r2SCAN+rVV10 run on orthorhombic BaAg₂GeSe₄ (No. 23) finished: ratio of bulk modulus to shear modulus = 2.53, longitudinal speed of sound = 3.27 km s⁻¹, sound velocity vT (shear mode) = 1.66 km s⁻¹, average sound velocity = 1.87 km s⁻¹, Debye characteristic temperature = 187 K, minimum lattice thermal conductivity κ_min = 0.41 W/m-K
r²SCAN run on monoclinic Sc₆GeP₂Se₃ (No. 12) (remark: metallic, and in good metals electrons carry most of the heat) finished: ratio of bulk modulus to shear modulus = 1.47, longitudinal speed of sound = 6.21 km s⁻¹, sound velocity vT (shear mode) = 3.71 km s⁻¹, average sound velocity = 4.11 km s⁻¹, Debye characteristic temperature = 450 K, minimum lattice thermal conductivity κ_min = 1.0 W/m-K
r²SCAN run on rhombohedral SrBi₂ScO₆ (No. 146) finished: ratio of bulk modulus to shear modulus = 3.64, longitudinal speed of sound = 4.63 km s⁻¹, sound velocity vT (shear mode) = 2.08 km s⁻¹, average sound velocity = 2.34 km s⁻¹, Debye characteristic temperature = 282 K, minimum lattice thermal conductivity κ_min = 0.80 W/m-K
r²SCAN run on triclinic CaCO₃ (No. 2) finished: ratio of bulk modulus to shear modulus = 2.18, longitudinal speed of sound = 6.11 km s⁻¹, sound velocity vT (shear mode) = 3.26 km s⁻¹, average sound velocity = 3.64 km s⁻¹, Debye characteristic temperature = 474 K, minimum lattice thermal conductivity κ_min = 1.3 W/m-K; vs observed: CaCO3 (R-3c): Debye temperature 487 K (from elastic constants); CaCO3 (calcite, R-3c): longitudinal speed of sound 6.64 km/s, transverse speed of sound 3.27 km/s
r²SCAN run on monoclinic SrMg₃Al (No. 11) (remark: metallic, and in good metals electrons carry most of the heat) finished: ratio of bulk modulus to shear modulus = 1.56, longitudinal speed of sound = 5.20 km s⁻¹, sound velocity vT (shear mode) = 3.06 km s⁻¹, average sound velocity = 3.39 km s⁻¹, Debye characteristic temperature = 335 K, minimum lattice thermal conductivity κ_min = 0.69 W/m-K
r2SCAN+rVV10 run on Ba3P2O2S6 (P-3m1) finished: ratio of bulk modulus to shear modulus = 2.56, longitudinal speed of sound = 3.95 km s⁻¹, sound velocity vT (shear mode) = 2.00 km s⁻¹, average sound velocity = 2.24 km s⁻¹, Debye characteristic temperature = 231 K, minimum lattice thermal conductivity κ_min = 0.53 W/m-K
r²SCAN run on tetragonal Sc₄CoNi₃ (No. 123) (remark: metallic, and in good metals electrons carry most of the heat) finished: ratio of bulk modulus to shear modulus = 2.01, longitudinal speed of sound = 5.81 km s⁻¹, sound velocity vT (shear mode) = 3.18 km s⁻¹, average sound velocity = 3.54 km s⁻¹, Debye characteristic temperature = 422 K, minimum lattice thermal conductivity κ_min = 1.1 W/m-K
r²SCAN run on orthorhombic V₃Rh₂Ir (No. 65) (remark: metallic, and in good metals electrons carry most of the heat) finished: ratio of bulk modulus to shear modulus = 2.12, longitudinal speed of sound = 5.83 km s⁻¹, sound velocity vT (shear mode) = 3.14 km s⁻¹, average sound velocity = 3.50 km s⁻¹, Debye characteristic temperature = 437 K, minimum lattice thermal conductivity κ_min = 1.2 W/m-K